First-principles data

Q: What does PBE0-D3(BJ) give for the gas-phase reaction GeCl3Br → GeCl3 + Br?
A: The reactant Ge-Br distance to the leaving group is 2.264 Å, the total bond order to the leaving ligand (Wiberg-Mayer analysis) is 0.94, the relaxed stretching force constant of the bond being broken is 230 N/m, the Bader charge of the leaving ligand in the reactant is -0.40 e and the electronic dissociation energy to unrelaxed fragments is 323 kJ mol⁻¹.